First-principles data

reaction SiCH3* + H* → CH4* + Si* on Mo/Si-terminated tetragonal MoSi2(110) / rev-vdW-DF2 / TS C···Si distance (bond cleavage): 2.27 Å / r(C···H) of the newly forming bond in the transition structure: 1.51 Å / magnitude of the imaginary frequency at the transition state in the rigid-slab approximation: 1385 cm-1 / net Bader charge on the adsorbate in the activated complex: -0.04 e / zero-point energy contribution to the forward activation barrier: -0.05 eV